Simulation summary

| Compound | Space group | Case | Method | Result | observed |
|---|---|---|---|---|---|
| BiNa3 | - | slab model of the (110) surface, t ≈ 13 Å, outermost Na atoms replaced with Au | DFT (PBEsol) | mean distance to the nearest neighbour 3.020 Å; height between the outermost atoms 11.15 Å; distance from a replaced site to the nearest atom of the rest of the film 2.805 Å | - |
| 2H-CuGaO2(10-10) surface | P63/mmc | film thickness 10.5 Å | HSE06+D3(BJ) | calculated band gap 1.93 eV | bulk CuGaO2 (delafossite): optical gap = 3.6 eV (direct absorption edge) |